First-principles data

DFT-r2SCAN run on InGaZnO₄ in a low-density amorphous state at 5.53 g/cm³, O atom (bonded to 2 In and 1 Zn; 2.25 Å from the defect) at an O vacancy holding one H (charge -1; as H on metal; the missing O was bonded to 3 In and 1 Zn; nearest metals In at 1.7 Å, Zn at 2.0 Å, In at 2.5 Å, In at 2.7 Å and In at 2.8 Å) (remark: not checked against measurements; a learned potential made the glass; it may ionize in a larger cell; metals trap two of the electrons, and in HSE06 such forms are almost never as stable as charge +1; without the cell's charged background, about 0.2 eV higher per unit of positive charge; with the core hole its sign may differ) finished: initial-state O 1s binding-energy shift (relative to its element's mean in the defect-free film) = -0.71 eV, initial-state O 1s binding-energy shift (relative to the same atom without the defect) = -0.49 eV